Simulation summary

| compound | system | theory | volume per cation site (at the transition state) [Å³] | c/a ratio (at the transition state) | calculated band gap (at the transition state) [eV] |
|---|---|---|---|---|---|
| wurtzite AlN with Hf on 6.25% of the cation sites and compensating vacancies on 2.08% of the cation sites | (0001) film at +3% biaxial strain, one quasi-random Al44Hf3N48 cell, lowest unconstrained path found for polarization reversal in 48 formula units | r2SCAN+rVV10 | 22.20 | 1.518 | 2.95 |